{"compound": "orthorhombic strontium bismuth tantalate", "space_group": "Cmc2₁, orthorhombic", "system": "Ir substitutional on Bi", "method": "r2SCAN", "remark": "this charge state isn't settled", "net atomic charge of Ir from Bader analysis, defect charge state +4 [e]": 2.27, "net atomic charge of Ir from Bader analysis, defect charge state +3 [e]": 2.12}